Compound; Method; Remark; Thermochemical threshold energy at 0 K [eV]
the gas-phase dissociative ionization e⁻ + PdBr → Pd⁺ + Br + 2 e⁻; CCSD(T)//ωB97X-D3(BJ); "not checked against measurements; includes a large, rough spin-orbit shift"; 10.64
I-loss channel forming CHI2⁻ in DEA to gaseous CHI3; r2SCAN-D4//ωB97X-D3(BJ); not checked against measurements; -0.10
electron-impact cracking of GeH3(NCO) gas to GeH2(NCO)⁺ + H + 2e⁻; PBE0-D3(BJ)//ωB97X-D3(BJ); not checked against measurements; 11.21
gas-phase dissociative electron attachment e⁻ + SH(NEtMe) → S(NEtMe) + H⁻; ωB97M-V//ωB97X-D3(BJ); not checked against measurements; 2.15